Simulation summary

Crystal	Space group	Theory	Result
La4SnBi2	I-42d	r²SCAN+rVV10	ω_p 1.49 eV; rms electron group velocity at E_F 1.94 ×10⁵ m/s; ρλ 46.4 ×10⁻¹⁶ Ω m²; lowest free-carrier plasma energy 1.38 eV; max. plasma freq. 1.54 eV; figure of merit ρλ along the optimal transport axis 43.1 ×10⁻¹⁶ Ω m²
GaSiTe4	I-4	r²SCAN+rVV10	Ga 4s partial density of states at the Fermi level per eV per Ga atom 0.017; Ga 4p partial density of states at the Fermi level per eV per Ga atom 0.10; Si 3p partial density of states at the Fermi level per eV per Si atom 0.078; Te 5s partial density of states at the Fermi level per eV per Te atom 0.014; Te 5p partial density of states at the Fermi level per eV per Te atom 1.34
La2ZrAu3Al4	P-4m2	r²SCAN	stiffness matrix element C11 144 GPa; stiffness matrix element C12 73.1 GPa; stiffness matrix element C13 73.0 GPa; stiffness matrix element C33 133 GPa; stiffness matrix element C44 39.4 GPa; stiffness matrix element C66 40.4 GPa
TiTa5Ir2	P-4m2	r²SCAN	average QTAIM atomic volume of Ti 10.0 Å3; average QTAIM atomic volume of Ta 15.2 Å3; average QTAIM atomic volume of Ir 23.8 Å3
Zn3InSb3	R-3	r²SCAN+rVV10	Zn 3d partial density of states at the Fermi level per eV per Zn atom 0.012; In 5s partial density of states at the Fermi level per eV per In atom 0.27; In 5p partial density of states at the Fermi level per eV per In atom 0.095; Sb 5s partial density of states at the Fermi level per eV per Sb atom 0.019; Sb 5p partial density of states at the Fermi level per eV per Sb atom 0.48
Sc6Mg2ON	Fm-3m	r²SCAN	stiffness matrix element C11 167 GPa; stiffness matrix element C12 55.6 GPa; stiffness matrix element C44 83.9 GPa
TlCu4Se3	P4/mmm	r²SCAN	ω_p 2.38 eV; rms electron group velocity at E_F 3.42 ×10⁵ m/s; ρλ 31.8 ×10⁻¹⁶ Ω m²; lowest free-carrier plasma energy 1.20 eV; max. plasma freq. 2.79 eV; figure of merit ρλ along the optimal transport axis 23.2 ×10⁻¹⁶ Ω m²
SeOF	P1	r²SCAN	bandgap (r2SCAN, SOC not included) 2.51 eV
Nb3Cl8	R-3m	r²SCAN+rVV10	electron density-of-states effective mass 10 mₑ; electron effective density of states (Nc) at 300 K 7.9e+20 cm⁻³; energy separation to the next conduction band of the same spin 0.27 eV; hole mass 4.0 mₑ; valence band DOS mass 3.2 mₑ; effective density of states for holes at T = 300 K 1.4e+20 cm⁻³
Sr2FeTaO6	P21/c	r²SCAN+U	size of the spin moment per iron atom with spin-orbit interaction included 4.03 μB
YMg3Au4	P4/mmm	r²SCAN	real part of the relative permittivity at 633 nm -18; imaginary part of the dielectric function at 633 nm 9.2
Zr3Rh2PdIn2Al	Amm2	r²SCAN	interband ε_2 at 0.5 eV 30; interband ε_2 at 0.75 eV 23; interband ε_2 at 1 eV 32; interband ε_2 at 1.25 eV 30; interband ε_2 at 1.5 eV 25; interband ε_2 at 2 eV 25
ScZrNiZn	F-43m	r²SCAN	D(E_F) 0.84 per eV per atom
VMo2Si	P42/mmc	r²SCAN	absorptive part ε_2 of the interband dielectric function averaged from 800 to 2500 nm 44
Ni3Sn-type La3Al	-	r²SCAN	interband ε_2 at 0.5 eV 60; interband ε_2 at 0.75 eV 43; interband ε_2 at 1 eV 37; interband ε_2 at 1.25 eV 37; interband ε_2 at 1.5 eV 41; interband ε_2 at 2 eV 27
Mg2NH	I41/amd	r²SCAN shifted to the HSE06 gap	n_⊥c (λ = 589 nm) 2.21; refractive index along the c axis at 589 nm 2.17